Computed values

Task: estimate the TASK result for rhombohedral LaAlO3 [R-3c].
Answer: median energy of the optical transitions 10.83 eV

Task: estimate the DFT-PBEsol result for CaYCo2Si [Imm2].
Answer: lowest optical phonon at the zone centre (negative if imaginary) 130.6 cm⁻¹

Q: What does PET-OMat-S (machine-learned potential) give for Pt4GeTe5 [R-3m] (remark: without LO-TO splitting)?
A: The top optical phonon is 153 cm⁻¹.

Task: estimate the SevenNet-l3i5 (machine-learned potential) result for K2TlNbO4 [I-42m].
Answer: energy of formation -1.93 eV per atom

Task: estimate the r2SCAN+rVV10 result for C6H12Cl2HgN4Se3 [P-1].
Answer: energy of formation -0.16 eV per atom

Q: What does optPBE-vdW give for C3Te2 [Cmce] (at 4 GPa)?
A: The volume is 17.8 Å³ per atom.

Task: estimate the DFT-PBEsol result for HgMg3S2Te2 [R3m].
Answer: energy of formation -0.87 eV per atom

Q: What does DFT-HSE06 give for Cs2K2HgSb2 [R-3m]?
A: The mean electron mass is 0.28 electron masses.

Q: What does DFT-r2SCAN give for CdGa4P4S [R3m] (+1.5% biaxial strain in the (10-10) plane)?
A: The energy relative to the unstrained cell is 4.664 meV/atom and the mean in-plane stress, positive in tension is 2.487 GPa.

Q: What does DFT-PBEsol give for CsAgO2 [Cmcm]?
A: The calculated band gap is 1.17 eV.

Q: What does r2SCAN+rVV10 give for Hg6Se4TeS [C222] (remark: doubtful: it includes the strain energy of another functional's geometry)?
A: The energy of formation is -0.20 eV per atom.

Task: estimate the DFT-r2SCAN result for Ta2Ni12Si7 [P-3].
Answer: volume 11.8 Å³ per atom

Task: estimate the G0W0+BSE result for BaSe [P63/mmc].
Answer: refractive index at 589 nm with excitons 2.409
Measurements on BaSe (cubic, Fm-3m) find a refractive index of 2.268 (at 589 nm, 298 K).

Q: What does DFT-PBEsol give for SrMgCr2O8 [I-4m2] (remark: doubtful)?
A: The hole mass (harmonic mean over directions) is 4.783 m_e.

Task: estimate the PBEsol+SOC result for BaIrPb [P4/nmm] (at 4 GPa).
Answer: density of states within about 0.2 eV of the Fermi level 0.717 states/eV per atom

Q: What does DFT-r2SCAN give for LiAlSe2 [Aem2]?
A: The onset of strong absorption (10 per μm) is 4.075 eV, the reflectance at 589 nm is 16.43 %, the refractive index at 589 nm is 2.363, the extinction coefficient at 589 nm is 0.001, the refractive index at 193 nm is 2.420 and the extinction coefficient at 193 nm is 1.788.

Q: What does WC give for Y3Pd2Cd [P4/mmm]?
A: The calculated band gap is 0.00 eV.

Q: What does N12-SX give for LaPd3Ni2 [P6/mmm]?
A: The calculated band gap is 0.00 eV.

Task: estimate the DFT-HSE06 result for Au2MnSiSe4 [I-42m].
Answer: net moment 0.62 μB per atom

Task: estimate the DFT-HSE06 result for tetragonal SrSnO3 [I4/mcm] (at 6 GPa).
Answer: lattice constant a 5.602 Å, lattice constant c 8.142 Å, density 6.611 g/cm³, mean distance to the nearest neighbour 2.135 Å, shortest distance from Sr to its first shell of neighbours 2.560 Å and longest distance from Sr to its first shell of neighbours 2.801 Å
Experiment gives SrSnO3 (orthorhombic, Pnma) at ambient pressure a density of 6.56 g/cm³ (powder, X-ray density).

Task: estimate the PET-OMAD-S (machine-learned potential) result for MgCdZn2S4 [I-42m] (+2.25% biaxial strain in the (001) plane).
Answer: volume 21.6 Å³ per atom

Q: What does DFT (LDA) give for FeNi4Cu2 [C2/m]?
A: The calculated band gap is 0.00 eV.

Task: estimate the DFT-r2SCAN result for Pd2CuSn [Fm-3m].
Answer: lattice constant a 6.275 Å, density 10.62 g/cm³ and mean distance to the nearest neighbour 2.717 Å
In the lab, Pd2CuSn (cabriite, Pmmm) shows a density of 11.1 g/cm³.

Task: estimate the DFT-PBEsol result for Ta4Pt5Pd [P4/mmm].
Answer: lowest optical phonon at the zone centre (negative if imaginary) 40.67 cm⁻¹

Q: What does HSE06+D3(BJ) give for ScInTe3 [Cmc21]?
A: The calculated band gap is 1.17 eV.

Q: What does PBEsol+DMFT give for VZnGa [P63/mmc] (at 1.5 GPa)?
A: The largest lasting moment of a d shell in the paramagnet is 1.305 μB, the largest instantaneous moment of a d shell is 2.311 μB and the mass enhancement of the quasiparticles is 2.544.

Q: What does r2SCAN-L give for In3N2As [I-4m2]?
A: The volume is 19.4 Å³ per atom.

Q: What does r2SCANh give for Na2LiSbS4 [I-4] (on the lattice of Na2LiSbSe4)?
A: The calculated band gap is 3.16 eV.

Q: What does HISS give for Ni7Ge [P-6m2] (+1.2% biaxial strain in the (0001) plane) (remark: doubtful: the cell isn't fully relaxed)?
A: The density of states within about 0.2 eV of the Fermi level is 0.211 states/eV per atom, the spin polarisation near the Fermi level is -1.28 %, the largest spin moment on one atom is 0.846 μB, the energy relative to the unstrained cell is -78.31 meV/atom and the mean in-plane stress, positive in tension is 4.585 GPa.

Q: What does DFT-PBEsol give for NbNi7 [P-6m2]?
A: The energy of formation is -0.12 eV per atom.

Task: estimate the HSE12s result for Ta4Al23 [P63/mmc].
Answer: calculated band gap 0.00 eV

Task: estimate the r2SCAN+D3(BJ) result for TiGeSeTe3 [Cmc21].
Answer: density 5.896 g/cm³, mean distance to the nearest neighbour 2.612 Å, lattice constant a 3.839 Å, lattice constant b 16.69 Å, lattice constant c 10.24 Å and mean distance from the Ti site to its 8 nearest neighbours 2.824 Å